Simulation summary

With r²SCAN, we obtain for an O atom (bonded to 3 Ga; 3.95 Å from the defect) at an O vacancy (charge 0; the missing O was bonded to 3 Ga; nearest metals Ga at 1.4 Å, Ga at 1.7 Å, Ga at 2.3 Å, Ga at 3.0 Å and Ga at 3.6 Å) in Ga$_{2}$O$_{3}$ in the amorphous phase (remark: such values missed their lab check; a learned potential made the glass) a quadrupole coupling C_Q of ¹⁷O of 5.47 MHz and a field-gradient asymmetry η of 0.30.